When Si-doped AlSb (F-43m, 5.4×10²⁰ cm⁻³, 3.12% of Sb sites substituted) (periodic array of neutral dopants, at the undoped r2SCAN+rVV10 lattice, no spin-orbit coupling) is calculated with r2SCAN (remark: not checked against measurements), the shift of the valence band edge on doping (aligned at the host's cores) is 0.066 eV, the spectral weight kept by the valence band edge is 99 %, the share of the valence band edge on Si is 2.1 %, the shift of the conduction band edge on doping (aligned at the host's cores) is 0.040 eV, the spectral weight kept by the conduction band edge is 100 % and the share of the conduction band edge on Si is 0.6 %.
When bromine-doped 2H-WSe2 (P63/mmc) at a doping concentration of 2.0×10²¹ cm⁻³ (6.25% of Se sites) (bulk layered crystal, periodic array of neutral dopants, at the undoped r2SCAN+rVV10 lattice, no spin-orbit coupling) is calculated with LAK on r2SCAN+rVV10 geometries (remark: not checked against measurements), the shift of the valence band edge on doping (aligned at the host's cores) is -0.081 eV, the spectral weight kept by the valence band edge is 96 %, the share of the valence band edge on Br is 0.4 %, the spin splitting of the valence band edge (minority minus majority) is 0.108 eV, the shift of the conduction band edge on doping (aligned at the host's cores) is -0.212 eV and the spectral weight kept by the conduction band edge is 75 %.
We ran r2SCAN on cubic SrTiO3 (Pm-3m) with Zr on 3.7% of the Ti sites (6.2×10²⁰ cm⁻³) (periodic array of neutral dopants, at the undoped r2SCAN lattice, no spin-orbit coupling) (remark: not checked against measurements; forms that distort the whole host were lower) and found that its shift of the valence band edge on doping (aligned at the host's cores) is -0.016 eV, its spectral weight kept by the valence band edge is 100 %, its share of the valence band edge on Zr is 0.0 %, its shift of the conduction band edge on doping (aligned at the host's cores) is 0.019 eV, its spectral weight kept by the conduction band edge is 90 % and its share of the conduction band edge on Zr is 0.4 %.
We ran LAK on r2SCAN geometries on Cl-doped GaAs (F-43m, 6.9×10²⁰ cm⁻³, 3.12% of As sites substituted) (periodic array of neutral dopants, at the undoped r2SCAN lattice, site symmetry mm2, no spin-orbit coupling) (remark: not checked against measurements) and found that its shift of the valence band edge on doping (aligned at the host's cores) is -0.050 eV, its spectral weight kept by the valence band edge is 87 %, its share of the valence band edge on Cl is 1.0 %, its shift of the conduction band edge on doping (aligned at the host's cores) is 0.025 eV, its spectral weight kept by the conduction band edge is 75 % and its share of the conduction band edge on Cl is 0.1 %.
When BP (F-43m) with Ge on 1.56% of the P sites (6.7×10²⁰ cm⁻³) (periodic array of neutral dopants, at the undoped r2SCAN lattice, no spin-orbit coupling) is calculated with HSE06 on r2SCAN geometries (remark: not checked against measurements), the shift of the valence band edge on doping (aligned at the host's cores) is 0.167 eV, the spectral weight kept by the valence band edge is 89 %, the share of the valence band edge on Ge is 4.8 %, the shift of the conduction band edge on doping (aligned at the host's cores) is 0.038 eV, the spectral weight kept by the conduction band edge is 99 % and the share of the conduction band edge on Ge is 0.5 %.
We ran r2SCAN on AlAs (F-43m) with 6.25% of the As atoms replaced by Ge (1.4×10²¹ cm⁻³) (periodic array of neutral dopants, at the undoped r2SCAN lattice, no spin-orbit coupling) (remark: not checked against measurements) and found that its shift of the valence band edge on doping (aligned at the host's cores) is 0.283 eV, its spectral weight kept by the valence band edge is 82 %, its share of the valence band edge on Ge is 18 %, its shift of the conduction band edge on doping (aligned at the host's cores) is 0.080 eV, its spectral weight kept by the conduction band edge is 99 % and its share of the conduction band edge on Ge is 2.2 %.
We ran HSE06 on r2SCAN geometries on Sc-doped InAs (F-43m, 5.6×10²⁰ cm⁻³, 3.12% of In sites substituted) (periodic array of neutral dopants, at the undoped r2SCAN+rVV10 lattice, no spin-orbit coupling) (remark: not checked against measurements) and found that its shift of the valence band edge on doping (aligned at the host's cores) is -0.074 eV, its spectral weight kept by the valence band edge is 95 %, its share of the valence band edge on Sc is 2.7 %, its shift of the conduction band edge on doping (aligned at the host's cores) is 0.094 eV, its spectral weight kept by the conduction band edge is 96 % and its share of the conduction band edge on Sc is 0.5 %.
When InAlP2 in the P-4m2 structure with 12.5% Ge occupancy of the In sublattice (1.4×10²¹ cm⁻³) (ordered alloy, periodic array of neutral dopants, at the undoped r2SCAN lattice, no spin-orbit coupling) is calculated with r2SCAN (remark: not checked against measurements), the shift of the valence band edge on doping (aligned at the host's cores) is -0.055 eV, the spectral weight kept by the valence band edge is 96 %, the share of the valence band edge on Ge is 0.7 %, the spin splitting of the valence band edge (minority minus majority) is 0.023 eV, the shift of the conduction band edge on doping (aligned at the host's cores) is -0.098 eV and the spectral weight kept by the conduction band edge is 96 %.
We ran TASK on r2SCAN geometries on InGaZnO4 (R3m) containing 1.4×10²¹ cm⁻³ of B_In defects (11.1% of In sites) (crystal with Ga and Zn in separate layers, periodic array of neutral dopants, at the undoped r2SCAN lattice, site symmetry m, no spin-orbit coupling) (remark: not checked against measurements; another form is close in energy, and other methods may prefer it) and found that its shift of the valence band edge on doping (aligned at the host's cores) is 0.039 eV, its spectral weight kept by the valence band edge is 97 %, its share of the valence band edge on B is 0.0 %, its shift of the conduction band edge on doping (aligned at the host's cores) is -0.011 eV, its spectral weight kept by the conduction band edge is 94 % and its share of the conduction band edge on B is 0.7 %.
When SiGe (F-43m) with 6.25% of the Si atoms replaced by Cd (1.5×10²¹ cm⁻³) (ordered alloy, periodic array of neutral dopants, at the undoped r2SCAN lattice, no spin-orbit coupling) is calculated with HSE06 on r2SCAN geometries (remark: not checked against measurements), the shift of the valence band edge on doping (aligned at the host's cores) is 0.566 eV, the spectral weight kept by the valence band edge is 70 %, the share of the valence band edge on Cd is 9.9 %, the shift of the conduction band edge on doping (aligned at the host's cores) is 0.140 eV, the spectral weight kept by the conduction band edge is 95 % and the share of the conduction band edge on Cd is 2.4 %.
When BAs (F-43m) with 3.12% of the As atoms replaced by C (1.1×10²¹ cm⁻³) (periodic array of neutral dopants, at the undoped r2SCAN lattice, no spin-orbit coupling) is calculated with HSE06 on r2SCAN geometries (remark: not checked against measurements), the shift of the valence band edge on doping (aligned at the host's cores) is 0.112 eV, the spectral weight kept by the valence band edge is 98 %, the share of the valence band edge on C is 1.8 %, the shift of the conduction band edge on doping (aligned at the host's cores) is 0.074 eV, the spectral weight kept by the conduction band edge is 99 % and the share of the conduction band edge on C is 0.2 %.
We ran LAK on r2SCAN+rVV10 geometries on hexagonal 2H-MoS2 (P63/mmc) with S sites 1% occupied by I (3.7×10²⁰ dopants/cm³) (bulk layered crystal, periodic array of neutral dopants, at the undoped r2SCAN+rVV10 lattice, no spin-orbit coupling) (remark: not checked against measurements; its carriers are neither clearly free nor bound) and found that its shift of the valence band edge on doping (aligned at the host's cores) is -0.007 eV, its spectral weight kept by the valence band edge is 99 %, its share of the valence band edge on I is 0.1 % and its spin splitting of the valence band edge (minority minus majority) is 0.018 eV.
When GaN (P63mc) with Y on 1.39% of the Ga sites (6.1×10²⁰ cm⁻³) (periodic array of neutral dopants, at the undoped r2SCAN lattice, no spin-orbit coupling) is calculated with LAK on r2SCAN geometries (remark: not checked against measurements), the shift of the valence band edge on doping (aligned at the host's cores) is -0.020 eV, the spectral weight kept by the valence band edge is 99 %, the share of the valence band edge on Y is 0.5 %, the shift of the conduction band edge on doping (aligned at the host's cores) is 0.026 eV, the spectral weight kept by the conduction band edge is 98 % and the share of the conduction band edge on Y is 0.5 %.
When anatase TiO2 (I41/amd) with H at 0.781% of the O positions and a dopant density of 4.6 × 10²⁰ /cm³ (periodic array of neutral dopants, at the undoped r2SCAN lattice, no spin-orbit coupling) is calculated with TASK on r2SCAN geometries (remark: not checked against measurements), the shift of the valence band edge on doping (aligned at the host's cores) is -0.027 eV, the spectral weight kept by the valence band edge is 98 %, the share of the valence band edge on H is 0.0 %, the shift of the conduction band edge on doping (aligned at the host's cores) is 0.026 eV, the spectral weight kept by the conduction band edge is 99 % and the share of the conduction band edge on H is 0.0 %.
We ran LAK on r2SCAN geometries on 4H-SiC (P63mc) with V on 6.25% of the Si sites (3.0×10²¹ cm⁻³) (periodic array of neutral dopants, site beside 4 C (quasi-cubic), at the undoped r2SCAN lattice, no spin-orbit coupling) (remark: not checked against measurements) and found that its shift of the valence band edge on doping (aligned at the host's cores) is -0.145 eV, its spectral weight kept by the valence band edge is 84 %, its share of the valence band edge on V is 1.1 %, its spin splitting of the valence band edge (minority minus majority) is 0.002 eV, its shift of the conduction band edge on doping (aligned at the host's cores) is -0.084 eV and its spectral weight kept by the conduction band edge is 75 %.
We ran LAK on r2SCAN geometries on Ge-doped AlSb (F-43m, 2.7×10²⁰ cm⁻³, 1.56% of Al sites substituted) (periodic array of neutral dopants, at the undoped r2SCAN+rVV10 lattice, no spin-orbit coupling) (remark: not checked against measurements) and found that its shift of the valence band edge on doping (aligned at the host's cores) is -0.008 eV, its spectral weight kept by the valence band edge is 100 %, its share of the valence band edge on Ge is 0.3 %, its spin splitting of the valence band edge (minority minus majority) is 0.006 eV, its shift of the conduction band edge on doping (aligned at the host's cores) is 0.012 eV and its spectral weight kept by the conduction band edge is 88 %.